Calculated properties

Be2Cd3S4Te [No. 119] by PET-OMat-S (machine-learned potential) → bulk modulus 61 GPa
Sc2GaAlO6 [Cm] by LAK → computed E_gap 4.85 eV